| Compound | Symmetry | Method | Remark | Magnetic moment [μ_B/atom] |
|---|---|---|---|---|
| orthorhombic PrAsTe | Pnma | DFT (r2SCAN) | 4f moments left out | 0.00 |